PBEsol run on In2MnCdF6 [Fm-3m] (remark: not the ground state) finished: lowest q = 0 optical phonon frequency ν_opt (minus sign if imaginary) = -74.66 cm⁻¹
HSE06 run on CsK2Br3 [P-3m1, no. 164] finished: lowest q = 0 optical phonon frequency ν_opt (minus sign if imaginary) = 42.50 cm⁻¹